{"compound": "amorphous InGaZnO4 (cooled at 270 K/ps)", "system": "O atom (bonded to 2 In, 1 Ga and 1 Zn; to 1 In, 1 Ga and 1 Zn without the defect; 3.81 Å from the defect) at an O vacancy (charge 0; the missing O was bonded to 1 In, 1 Ga and 2 Zn; nearest metals In at 1.6 Å, Zn at 1.8 Å, Ga at 2.3 Å, Zn at 2.8 Å and Ga at 3.4 Å)", "method": "LAK on r²SCAN geometries", "remark": "such values missed their lab check; a learned potential made the glass", "quadrupole coupling C_Q of ¹⁷O [MHz]": -3.02}
{"compound": "amorphous In2O3", "system": "O atom (bonded to 4 In; 3.62 Å from the defect) at an O vacancy holding two H (charge +2; as one H on metal and a hydroxyl; the missing O was bonded to 4 In; nearest metals In at 1.9 Å, In at 2.2 Å, In at 2.3 Å, In at 2.5 Å and In at 3.7 Å)", "method": "LAK on r²SCAN geometries", "remark": "such values missed their lab check; a learned potential made the glass", "quadrupole coupling C_Q of ¹⁷O [MHz]": 3.20}
{"compound": "indium zinc oxide (amorphous, 2 In per 1 Zn)", "system": "O atom (bonded to 2 In and 2 Zn; 2.68 Å from the defect) at interstitial H (charge -1; as H on metal; nearest metals Zn at 1.7 Å, In at 1.8 Å, Zn at 3.0 Å, In at 3.2 Å and In at 3.3 Å)", "method": "LAK on r²SCAN geometries", "remark": "such values missed their lab check; a learned potential made the glass; usually not the lowest form at this charge", "quadrupole coupling C_Q of ¹⁷O [MHz]": 2.51}
{"compound": "amorphous mixed oxide of indium, gallium and zinc in the atomic proportions 1:3:2", "system": "O atom (bonded to 3 Ga and 1 Zn; to 2 Ga and 1 Zn without the defect; 2.51 Å from the defect) at an O vacancy holding two H (charge 0; as two H on metals; the missing O was bonded to 2 Ga and 1 Zn; nearest metals Ga at 1.9 Å, Ga at 2.0 Å, Zn at 2.2 Å, Ga at 3.1 Å and Ga at 3.2 Å)", "method": "LAK on r²SCAN geometries", "remark": "such values missed their lab check; a learned potential made the glass", "quadrupole coupling C_Q of ¹⁷O [MHz]": -4.15}
{"compound": "amorphous mixed oxide of indium, gallium and zinc in the atomic proportions 1:2:1", "system": "O atom (bonded to 3 Ga; 2.50 Å from the defect) at an O vacancy (charge +2; the missing O was bonded to 2 Ga and 1 Zn; nearest metals Zn at 2.2 Å, Ga at 2.3 Å, Ga at 2.3 Å, Ga at 3.0 Å and Ga at 3.2 Å)", "method": "HSE06 on r²SCAN geometries", "remark": "such values missed their lab check; a learned potential made the glass", "quadrupole coupling C_Q of ¹⁷O [MHz]": 6.42}
{"compound": "indium zinc oxide (amorphous, 1 In per 3 Zn)", "system": "O atom (bonded to 3 Zn at 1.85 to 1.94 Å), quenched sample no. 4, free of defects", "method": "r²SCAN with semicore states", "remark": "such values missed their lab check; a learned potential made the glass; the sign means little, as η is near 1", "quadrupole coupling C_Q of ¹⁷O [MHz]": 2.16}
{"compound": "amorphous In-Ga oxide (In:Ga = 1:5)", "system": "O atom (bonded to 1 In and 2 Ga; 3.98 Å from the defect) at an O vacancy (charge 0; the missing O was bonded to 1 In and 3 Ga; nearest metals Ga at 1.3 Å, In at 2.2 Å, Ga at 2.4 Å, Ga at 3.0 Å and In at 3.5 Å)", "method": "LAK on r²SCAN geometries", "remark": "such values missed their lab check; a learned potential made the glass", "quadrupole coupling C_Q of ¹⁷O [MHz]": 5.10}
{"compound": "indium gallium oxide (amorphous, 1 In per 1 Ga)", "system": "O atom (bonded to 2 In and 1 Ga at 1.84 to 2.25 Å), quenched sample no. 4, free of defects", "method": "LAK on r²SCAN geometries", "remark": "such values missed their lab check; a learned potential made the glass", "quadrupole coupling C_Q of ¹⁷O [MHz]": 5.18}
{"compound": "amorphous mixed oxide of indium, gallium and zinc in the atomic proportions 3:2:1", "system": "O atom (bonded to 3 In and 1 Ga; 3.29 Å from the defect) at interstitial H (charge +1; as a hydroxyl; nearest metals In at 2.5 Å, In at 2.7 Å, In at 2.7 Å, In at 2.9 Å and Ga at 2.9 Å)", "method": "HSE06 on r²SCAN geometries", "remark": "such values missed their lab check; a learned potential made the glass", "quadrupole coupling C_Q of ¹⁷O [MHz]": -3.43}
{"compound": "amorphous In-Ga-Zn oxide (In:Ga:Zn = 3:1:2)", "system": "O atom (of a hydroxyl; neighbours Zn at 1.97 Å (which has 5 O), In at 2.31 Å (5 O), In at 2.34 Å (5 O); H at 0.998 Å; 1.0 Å from the defect) at interstitial H (charge +1; as a hydroxyl; nearest metals Zn at 2.3 Å, Zn at 2.3 Å, In at 2.6 Å, In at 2.9 Å and In at 3.0 Å)", "method": "HSE06 on r²SCAN geometries", "remark": "such values missed their lab check; a learned potential made the glass; the sign means little, as η is near 1", "quadrupole coupling C_Q of ¹⁷O [MHz]": 4.83, "field-gradient asymmetry η": 0.85}
{"compound": "gallium zinc oxide (amorphous, 1 Ga per 1 Zn)", "system": "O atom (bonded to 2 Ga and 1 Zn; 2.86 Å from the defect) at interstitial H (charge +1; as a hydroxyl; nearest metals Ga at 2.4 Å, Ga at 2.5 Å, Ga at 2.5 Å, Zn at 2.6 Å and Zn at 2.7 Å)", "method": "HSE06 on r²SCAN geometries", "remark": "such values missed their lab check; a learned potential made the glass", "quadrupole coupling C_Q of ¹⁷O [MHz]": 5.74}
{"compound": "indium gallium oxide (amorphous, 3 In per 1 Ga)", "system": "O atom (bonded to 4 In; 3.59 Å from the defect) at interstitial H (charge -1; as a hydroxyl; nearest metals In at 2.7 Å, In at 2.7 Å, In at 2.7 Å, In at 2.8 Å and In at 2.9 Å)", "method": "HSE06 on r²SCAN geometries", "remark": "such values missed their lab check; a learned potential made the glass; it may ionize in a larger cell; metals trap two of the electrons, and in HSE06 such forms are almost never as stable as charge +1", "quadrupole coupling C_Q of ¹⁷O [MHz]": 4.83}